Simulation summary

At the HSE level, a Ti vacancy in a stack of amorphous HfO2 between TiN(001) electrodes (at interface 1, in the electrode monolayer next to the oxide, with 5 N–defect and 1 O–defect bonds, 8.6×10¹³ cm⁻²) (remark: one site in one model; only its sign was checked against measurements) shows a shift of the electron barrier (positive if the effective work function rises) of 0.15 eV. According to LAK, the O site occupied by N in a stack of amorphous HfO2 between two TaN(001) contacts with an extra 4.8 O per nm² (d = 2.1 Å from the electrode's outermost plane, interface 1, 2 Hf + 1 Ta coordination, 8.0×10¹³ cm^-2) (remark: one site in one model; includes a wider rearrangement of the stack; only its sign was checked against measurements) has a shift of the electron barrier (positive if the effective work function rises) of 0.06 eV.